Crystal  Symmetry  Case  Method  Remark  Result
Cr2RuIr5  Amm2  -  DFT (r2SCAN)  -  principal component of the electric field gradient at the ruthenium site -1.90 ×10²¹ V/m²
amorphous Co56B22Hf12P10  -  -  DFT (r2SCAN)  a learned potential made the glass; the density missed its lab check  mean coordination by solid-angle shells 11.420; mean bond length by solid-angle shells 2.456 Å
tetragonal Ir1 O7 Sr3 Ti1  I4mm  193Ir Mössbauer spectrum  DFT (r2SCAN)  -  Ir Mössbauer ΔEQ -1.60 mm/s; principal component of the electric field gradient at the iridium site -10.4 ×10²¹ V/m²; (Vxx − Vyy)/Vzz at the Ir site 0.00
Co5Pt4  I4/mmm  -  DFT (r2SCAN)  -  principal component of the electric field gradient at the platinum site -7.29 ×10²¹ V/m²; (Vxx − Vyy)/Vzz at the Pt site 0.23
bilayer with BiTeBr on top of ZrS2  -  -  HSE06 with a spin-orbit shift  -  computed Eg(bottom layer) 1.981 eV; computed Eg(top layer) 1.226 eV
tetragonal Co1 Ge2 La1 Mg1  I-4m2  -  DFT (r2SCAN)  -  principal component of the electric field gradient at the germanium site 10.4 ×10²¹ V/m²; (Vxx − Vyy)/Vzz at the Ge site 0.29; unsigned quadrupole coupling constant (QCC) of Ge 49.1 MHz; highest nuclear quadrupole resonance frequency of germanium 8.13 MHz
monoclinic As1 La3 O1 P1  P21/m  -  r²SCAN+rVV10  -  principal component of the electric field gradient at the oxygen site -0.28 ×10²¹ V/m²; (Vxx − Vyy)/Vzz at the O site 0.52; unsigned quadrupole coupling constant (QCC) of O 0.171 MHz; highest nuclear quadrupole resonance frequency of oxygen 0.049 MHz
monoclinic Cl6 Cs1 Cu2 Rb2  C2/m  -  DFT (r2SCAN)  -  spin wave stiffness parameter Dsw 35 meV Å²; exchange stiffness 0.04 pJ/m